Mg₂Zn₄Se₃Te₃ [P3m1], V_Se⁰ center (site 2 of 3), 36-atom cell, μi = μi(pure element) by SevenNet-l3i5 (machine-learned potential) -> defect formation enthalpy ΔHf 2.96 eV
MoSSe [P6̄m2], Mo_S⁰ center, 24-atom cell, μi = μi(pure element) by DFT (PBE) (remark: doubtful: it includes the strain energy of another functional's geometry) -> defect formation enthalpy ΔHf 5.13 eV